* WN2 (space group P-6m2), +2.4% biaxial strain in the (10-10) plane: r2SCAN+SOC energy relative to the unstrained cell 30.19 meV/atom, mean in-plane stress, positive in tension 20.03 GPa
* YAP (yttrium orthoaluminate), (001)-plane biaxial strain: -1.6%: r2SCAN energy relative to the unstrained cell 6.323 meV/atom, mean in-plane stress, positive in tension -6.360 GPa
* ordered Hf0.5Zr0.5S2 (space group P-3m1, No. 164), (0001)-plane biaxial strain: +0.75%: LDA energy relative to the unstrained cell 1.055 meV/atom, mean in-plane stress, positive in tension 1.268 GPa
* Ge2LaPdSi (space group I4mm, No. 107), (100)-plane biaxial strain: -2%: HISS (remark: doubtful) energy relative to the unstrained cell 10.02 meV/atom
* Al2PAs (space group P-4m2), -1% biaxial strain in the (110) plane: r2SCAN energy relative to the unstrained cell 1.795 meV/atom, mean in-plane stress, positive in tension -1.339 GPa
* Ca3Se4Sn (space group P4/mmm, No. 123), biaxially strained by -2.4% in the (001) plane, cell otherwise fixed: r2SCAN energy relative to the unstrained cell 14.58 meV/atom, mean in-plane stress, positive in tension -3.924 GPa
* 2H-tin disulfide, strained +0.75% in shear between [0001] and [11-20]: rVV10 energy relative to the unstrained cell 0.042 meV/atom, shear stress 0.076 GPa
* ClLi4N (space group R-3m, No. 166), (0001)-plane biaxial strain: +1%: PET-OMat-S (machine-learned potential) energy relative to the unstrained cell 0.849 meV/atom, mean in-plane stress, positive in tension 1.048 GPa
* AlB2N3 (space group Cmc21, No. 36), (001)-plane biaxial strain: +3%: PET-OMat-S (machine-learned potential) energy relative to the unstrained cell 27.23 meV/atom, mean in-plane stress, positive in tension 18.80 GPa
* CMo2 (space group P-3m1, No. 164), (10-10)-plane biaxial strain: +0.75%: PET-OMAD-S (machine-learned potential) energy relative to the unstrained cell 1.879 meV/atom, mean in-plane stress, positive in tension 3.358 GPa
* InN (indium nitride) (space group F-43m, No. 216), (110)-plane biaxial strain: -1.5%: GFN1-xTB (tight binding) energy relative to the unstrained cell 3.130 meV/atom, mean in-plane stress, positive in tension -1.960 GPa
* Ag3Zr2 (space group P4/nmm, No. 129), (100)-plane biaxial strain: +1%: PET-MAD-S 1.6 (machine-learned potential) energy relative to the unstrained cell 0.454 meV/atom, mean in-plane stress, positive in tension 0.300 GPa